MnTi2S6 [C2/m] was studied in HSE06, where its calculated band gap equals 0.69 eV. HfTi2O6 [P42/mnm] was studied in r²SCAN, where its volume equals 11.1 Å³ per atom. Ge3Te4 [R3m] was studied in rev-vdW-DF2, where its volume equals 29.6 Å³ per atom. Within r²SCANh, CdInAlSe4 [I-4] is found to have a static permittivity of 9.0.